Calculated properties

trigonal titanium disilicide (P3212, trigonal), point defect Ni_Ti, substitution level 1/9 | HSE06 hybrid DFT | substitution energy E_sub 2.0 eV